Computed values

MgCr6Ge6 in Amm2, No. 38 | DFT (r2SCAN) | shear modulus 74.1 GPa | Young's modulus 174 GPa | Poisson ratio 0.17 | density 6.39 g/cm³ | hydrostatic bulk modulus 86.6 GPa | universal anisotropy index 0.15
ZrTe3O8 in Ia-3 | r2SCAN + spin-orbit coupling | valence spin splitting 0.00 meV | valence spin splitting coefficient α 0.00 eV Å | conduction spin splitting 0.00 meV | conduction spin splitting coefficient α 0.00 eV Å